| compound | symmetry | system | method | remark | result |
|---|---|---|---|---|---|
| Si$_3$N$_4$/GaN (polar faces) | - | N vacancy (charge -1; 5.3 Å into the amorphous Si3N4 from the interface at the N face (000-1) of GaN; nearest its centre are Si at 1.3 Å, Si at 1.8 Å and Si at 1.9 Å) in a stack | PBEsol on HSE06 geometries | atoms' shifts narrowly missed their lab check; one small model of the interface | initial-state N 1s core-electron binding energy shift (ΔCEBE) induced by the defect on one atom lying 2.7 Å from its centre, the lower in value of 2 classes at that radius -0.33 eV; defect-induced initial-state N 1s binding-energy shift for one atom 2.7 Å from the defect center (higher-valued of 2 site types at that distance) -0.18 eV; initial-state N 1s BE with the defect minus that without it, for one atom 2.8 Å from the defect center -0.63 eV; initial-state Si 2p core-electron binding energy shift (ΔCEBE) induced by the defect on one atom lying 2.9 Å from its centre, the lower in value of 2 classes at that radius -0.69 eV; defect-induced initial-state Si 2p binding-energy shift for one atom 2.9 Å from the defect center (higher-valued of 2 site types at that distance) -0.51 eV; initial-state N 1s BE with the defect minus that without it, for one atom 2.9 Å from the defect center -0.94 eV |
| HfN | Fm$\bar{3}$m | suspended (100)-oriented film, 0.45 nm in thickness,, thickness of 2 atomic planes | RPBE on rescaled r²SCAN geometries | - | density of states at the Fermi level 0.506 states/(eV atom) |
| a-InGaO (In:Ga = 2:1) | - | O atom (of a hydroxyl; neighbours In at 2.10 Å (which has 6 O), In at 2.12 Å (6 O); H at 0.982 Å; 0.98 Å from the defect) at interstitial H (charge +1; as a hydroxyl; nearest metals In at 2.5 Å, In at 2.5 Å, In at 2.6 Å, In at 2.9 Å and Ga at 3.0 Å), broadening width 1 eV, energies corrected to reproduce the experimental peak in ZnO | r²SCAN with a full core hole | not checked against measurements; a learned potential made the glass | O K-edge absorption cross section at the 1st of 4 peaks 0.63 Mb; cross section at the 2nd of 4 maxima in the O K-edge NEXAFS 1.14 Mb; O K-edge NEXAFS cross section at the 3rd of 4 maxima 0.78 Mb; maximum cross-section of the 4th of 4 peaks in the O K-edge absorption spectrum 0.38 Mb |
| α-Al$_2$O$_3$ | R$\bar{3}$c | Ga on the Al site paired with an Al monovacancy, charge -2, spin 1/2, about C1 symmetry, nucleus: Ga with 6 O at 1.81 to 2.19 Å, part of the defect, 4.13 Å from the atom with the most spin | PBEsol on HSE06 geometries | the isotropic part lacks core polarization | isotropic hf interaction constant a of ⁶⁹Ga -7.12 MHz; dipolar hyperfine coupling T(⁶⁹Ga) (A∥ = A$_{iso}$ + 2T) 0.88 MHz |
| W at the coincidence interface of Cu(111) with Si-terminated 3C-SiC(111) | - | one solute atom per 0.72 nm², matched at 13:9 surface cells, rotated by 13.9°, SiC strained by -1.4% and -1.4% | r2SCAN | this method missed its lab check; an idealized interface, with no sites tried inside the SiC; the conductor would break within itself first; includes a transfer of charge that parted faces wouldn't have | Rice-Wang embrittlement energy per solute atom, signed negative for embrittlers and positive for cohesion enhancers, solute ending up on the SiC fracture surface 1.31 eV; solute-induced change in the work of separation per unit area, with the solute left on the SiC fracture surface 0.29 J m-2 |
| AlN(10$\bar{1}$0) with all Al on-top sites singly occupied by NH$_2$ and all N on-top sites by H | - | band of the antisymmetric N-H stretch of weakly hydrogen-bonded NH2 bonded to Al (6 modes per cell) at the reacting site before the step N-H* + MoO2Cl2 → N-MoO2Cl* + HCl, A$_{cell}$ = 0.9 nm² | r²SCAN+rVV10 | not checked against measurements | I$_{IR}$ per cell (E ⊥ surface) 1.8 km/mol |
| SiO$_2$/4H-SiC stack with (0001) and (000-1) interfaces | - | O atom (bonded to 2 Si at 1.59 to 1.64 Å with an angle of 168°; 2.8 Å from the defect's centre; 2.6 Å into the amorphous SiO2 from the interface at the Si face (0001) of 4H-SiC) at a Si dangling bond (backed by three C) with added SH (charge 0; 0.8 Å into the amorphous SiO2 from the interface at the Si face (0001) of 4H-SiC) in a stack | HSE06 | one small model of the interface | ground-state O partial charge from intrinsic atomic orbitals -0.93 e |
| [Hg(C$_2$H$_8$N$_2$)(H$_2$O)$_3$]²⁺ + C$_2$H$_8$N$_2$ = [Hg(C$_2$H$_8$N$_2$)$_2$]²⁺ + 3 H$_2$O (aqueous) | - | ligand, in any protonation state: ethylenediamine | ωB97M-V/SMD//B3LYP-D4 with no outer waters | this method missed its lab check; the method's mean absolute error on like measurements is 9.3 log units | common logarithm of the equilibrium binding constant at 25 °C 17.2; ΔG°_rxn(25 °C) -98.4 kJ/mol |